Computed values

Ca₃MgMnO₆ (space group R-3c) | r2SCAN+U | root-mean-square displacement of Ca along one axis at 298 K: 0.072 angstrom | root-mean-square displacement of Mg along one axis at 298 K: 0.072 angstrom | root-mean-square displacement of Mn along one axis at 298 K: 0.055 angstrom | root-mean-square displacement of O along one axis at 298 K: 0.077 angstrom
In₆Se₃S₂ (space group R-3m) | r2SCAN+rVV10 | root-mean-square displacement of In along one axis at 298 K: 0.136 angstrom | root-mean-square displacement of Se along one axis at 298 K: 0.109 angstrom | root-mean-square displacement of S along one axis at 298 K: 0.127 angstrom
YGaO3 (space group C2/c) | r²SCAN | root-mean-square displacement of Y along one axis at 298 K: 0.077 angstrom | root-mean-square displacement of Ga along one axis at 298 K: 0.071 angstrom | root-mean-square displacement of O along one axis at 298 K: 0.088 angstrom
Rb₂MnS₂ (space group Ibam) | r2SCAN+rVV10 | root-mean-square displacement of Rb along one axis at 298 K: 0.152 angstrom | root-mean-square displacement of Mn along one axis at 298 K: 0.124 angstrom | root-mean-square displacement of S along one axis at 298 K: 0.139 angstrom
Ti₂Ni₂AlSb (space group I-42d) | r²SCAN | root-mean-square displacement of Ti along one axis at 298 K: 0.066 angstrom | root-mean-square displacement of Ni along one axis at 298 K: 0.065 angstrom | root-mean-square displacement of Al along one axis at 298 K: 0.071 angstrom | root-mean-square displacement of Sb along one axis at 298 K: 0.062 angstrom
FeC₆H₂O₄N₂·2H₂O (space group P-1) | r2SCAN+rVV10 | root-mean-square displacement of Fe along one axis at 298 K: 0.123 angstrom | root-mean-square displacement of C along one axis at 298 K: 0.118 angstrom | root-mean-square displacement of O along one axis at 298 K: 0.144 angstrom | root-mean-square displacement of N along one axis at 298 K: 0.118 angstrom | root-mean-square displacement of H along one axis at 298 K: 0.182 angstrom
orthorhombic LaFeO3 (space group Pnma) | r2SCAN+U | root-mean-square displacement of La along one axis at 298 K: 0.073 angstrom | root-mean-square displacement of Fe along one axis at 298 K: 0.062 angstrom | root-mean-square displacement of O along one axis at 298 K: 0.083 angstrom
La3Cu3Sb4 (space group I-43d) | r²SCAN | root-mean-square displacement of La along one axis at 298 K: 0.083 angstrom | root-mean-square displacement of Cu along one axis at 298 K: 0.098 angstrom | root-mean-square displacement of Sb along one axis at 298 K: 0.079 angstrom
Sc₃ZrO₆ (space group P2₁/m) | r²SCAN | root-mean-square displacement of Sc along one axis at 298 K: 0.062 angstrom | root-mean-square displacement of Zr along one axis at 298 K: 0.058 angstrom | root-mean-square displacement of O along one axis at 298 K: 0.068 angstrom
Cs₃Fe₂S₄ (space group Pnma) | r2SCAN+rVV10 | root-mean-square displacement of Cs along one axis at 298 K: 0.159 angstrom | root-mean-square displacement of Fe along one axis at 298 K: 0.112 angstrom | root-mean-square displacement of S along one axis at 298 K: 0.128 angstrom
TlIO₃ (space group R3m) | r²SCAN | root-mean-square displacement of Tl along one axis at 298 K: 0.177 angstrom | root-mean-square displacement of I along one axis at 298 K: 0.108 angstrom | root-mean-square displacement of O along one axis at 298 K: 0.188 angstrom
Mg₃HgS₄ (space group P-43m) | r²SCAN | root-mean-square displacement of Mg along one axis at 298 K: 0.120 angstrom | root-mean-square displacement of Hg along one axis at 298 K: 0.148 angstrom | root-mean-square displacement of S along one axis at 298 K: 0.114 angstrom
Sc3SiSe2 (space group C2/c) | r²SCAN | root-mean-square displacement of Sc along one axis at 298 K: 0.085 angstrom | root-mean-square displacement of Si along one axis at 298 K: 0.077 angstrom | root-mean-square displacement of Se along one axis at 298 K: 0.078 angstrom
HoHO (space group F-43m) | r²SCAN | root-mean-square displacement of Ho along one axis at 298 K: 0.060 angstrom | root-mean-square displacement of O along one axis at 298 K: 0.072 angstrom | root-mean-square displacement of H along one axis at 298 K: 0.129 angstrom
NbS₄ (space group C2/c) | r2SCAN+rVV10 | root-mean-square displacement of Nb along one axis at 298 K: 0.110 angstrom | root-mean-square displacement of S along one axis at 298 K: 0.132 angstrom
MnHC₂O₃ (space group P2₁/c) | r²SCAN | root-mean-square displacement of Mn along one axis at 298 K: 0.108 angstrom | root-mean-square displacement of H along one axis at 298 K: 0.169 angstrom | root-mean-square displacement of C along one axis at 298 K: 0.101 angstrom | root-mean-square displacement of O along one axis at 298 K: 0.119 angstrom